{"formula": "lanthanum titanium aluminum oxide La3TiAl2O9", "sg": "Cmmm, no. 65", "case": "neutral vacancy on the O sublattice (site 2 of 4), 30-atom cell, chemical potentials of the pure elements", "xc": "hybrid DFT (HSE06)", "remark": "doubtful: it includes the strain energy of another functional's geometry", "E_f [eV]": 5.44}
{"formula": "D022 NbPd3", "sg": "I4/mmm", "case": "Au substituting for Pd (site 1 of 2), 1 in 27", "xc": "hybrid DFT (HSE06)", "substitutional energy [eV]": 0.58}
{"formula": "intermetallic La3ZnIn2", "sg": "P-3m1, no. 164", "xc": "MACE-MPA-0 (machine-learned potential)", "volume per atom [Å^3/atom]": 29.6}
{"formula": "intermetallic YbPdTl", "sg": "P31m, no. 157", "case": "Zn atom occupying a Tl lattice site, 1-in-9 replacement", "xc": "r²SCAN-L", "remark": "doubtful: it includes the strain energy of another functional's geometry", "substitutional energy [eV]": -0.14}
{"formula": "NiBiF5", "sg": "C2/c", "xc": "hybrid DFT (HSE06)", "remark": "not the ground state", "calculated largest gap near E_F [eV]": 5.097, "calculated electronic gap between occupied and empty levels [eV]": 5.097, "largest local magnetic moment (spin contribution) [μ_B]": 1.800}
{"formula": "B2 AlIr", "sg": "Pm-3m, no. 221", "case": "Mo atom occupying an Al lattice site, 1-in-16 replacement", "xc": "PBEsol+DMFT", "largest screened d-shell local moment in the paramagnetic phase [μ_B]": 1.820, "largest instantaneous d-electron local moment [μ_B]": 2.368}
{"formula": "Al4Ga3P2As5", "sg": "R3m, no. 160", "case": "Se atom occupying an As lattice site (site 1 of 5), 1-in-15 replacement", "xc": "hybrid DFT (HSE06)", "calculated largest gap near E_F [eV]": 1.696, "calculated electronic gap between occupied and empty levels [eV]": 0.000}
{"formula": "Ca2Pd6Sb3", "sg": "P31m", "case": "Bi substituting for Sb, 1 in 9", "xc": "hybrid DFT (HSE06)", "substitutional energy [eV]": 0.77}
{"formula": "ruthenium zinc silicide RuZn2Si", "sg": "P63/mmc, no. 194", "xc": "r²SCAN+SOC", "heat of formation [eV/atom]": -0.26}
{"formula": "GeSSe", "sg": "P21/c, no. 14", "experiment": "GeSSe (β): density 3.6 g/cm³ (phase obtained by shock compression)", "xc": "HSE06+D3", "mass density [g/cc]": 3.662, "average nearest-neighbor distance [angstrom]": 2.269, "cell parameter a [angstrom]": 6.833, "cell length b [angstrom]": 8.016, "unit-cell parameter c [angstrom]": 6.366, "∠(a, c) of the conventional cell [deg]": 107.2}
{"formula": "GaS", "sg": "R-3m", "case": "Ru substituting for Ga, 1 in 14", "xc": "DFT (PBEsol)", "total magnetic moment per cell [μ_B]": 1, "largest local magnetic moment (spin contribution) [μ_B]": 0.699}
{"formula": "AgNCO", "sg": "P21/m, no. 11", "case": "Ni atom occupying an Ag lattice site, 1-in-8 replacement", "xc": "EV93", "calculated largest gap near E_F [eV]": 0.917, "calculated electronic gap between occupied and empty levels [eV]": 0.917}
{"formula": "strontium gold tin sulfide SrAu2SnS4", "sg": "I222, no. 23", "xc": "BEEF-vdW", "orientationally averaged effective hole mass (harmonic average) [m_0]": 0.872}
{"formula": "Ni4Au2CuAg2", "sg": "C2/m", "xc": "EAM (force field)", "volume per atom [Å^3/atom]": 14.0}
{"formula": "ordered Ba0.5Sr0.5Ag4Zn", "sg": "P-6m2, no. 187", "xc": "DFT (r2SCAN)", "c33 [GPa]": 112.3, "c44 [GPa]": 20.88, "ΔE_mix vs. P-6m2 SrAg4Zn and P-6m2 BaAg4Zn [meV/atom]": 0.283, "VRH Poisson's ratio": 0.341, "polycrystalline longitudinal sound velocity [km/s]": 3.526, "polycrystalline shear wave velocity [km/s]": 1.732}
{"formula": "intermetallic SrCa4Au2", "sg": "P21/m, no. 11", "case": "(100) facet, 7.6-Å-thick slab", "xc": "DFT (r2SCAN)", "density of electronic states g(E) within roughly 0.2 eV on either side of the Fermi level [states/eV per atom]": 0.727}
{"formula": "Y3BiO7", "sg": "P-1", "case": "Hf substituting for Bi (site 2 of 2), 1 in 4", "xc": "HISS", "calculated largest gap near E_F [eV]": 3.197, "calculated electronic gap between occupied and empty levels [eV]": 3.197, "total magnetic moment per cell [μ_B]": 1, "largest local magnetic moment (spin contribution) [μ_B]": 0.482}
{"formula": "intermetallic TaFeIr6", "sg": "Pmma, no. 51", "xc": "DFT (r2SCAN)", "remark": "not the ground state", "volume per atom [Å^3/atom]": 14.4}
{"formula": "iron silicide Fe7Si", "sg": "I4/mmm, no. 139", "xc": "DFT (r2SCAN)", "remark": "doubtful: it includes the strain energy of another functional's geometry", "heat of formation [eV/atom]": -0.09}
{"formula": "Zr6AlGaP", "sg": "P-6", "xc": "DFT (r2SCAN)", "heat of formation [eV/atom]": -0.74}
{"formula": "intermetallic TiPt4", "case": "(001)-oriented film, ~14 Å thick, indexed on the ordered crystal's axes, outermost Pt replaced by Ir", "xc": "hybrid DFT (HSE06)", "E_vac − E_F [eV]": 4.61}
{"formula": "magnesium rhodium cobalt silicide MgRhCoSi", "sg": "F-43m, no. 216", "xc": "MACE-MPA-0 (machine-learned potential)", "remark": "without LO-TO splitting", "maximum zone-center phonon frequency (no LO-TO splitting) [cm-1]": 354}
{"formula": "Mn3Si2", "sg": "R-3m", "xc": "PET-OMat-S (machine-learned potential)", "c44 [GPa]": 67.07, "ω_max(Γ) of the simulation cell [cm-1]": 426.3, "VRH Poisson's ratio": 0.259, "polycrystalline longitudinal sound velocity [km/s]": 6.598, "polycrystalline shear wave velocity [km/s]": 3.762, "θ_D^el [K]": 532.0}
{"formula": "intermetallic Rh2Ga5", "sg": "P-1, no. 2", "case": "neutral Ga antisite on the Rh site, 28-atom supercell, Rh-rich conditions", "xc": "r²SCAN+SOC", "remark": "doubtful: it includes the strain energy of another functional's geometry", "E_f [eV]": 3.60}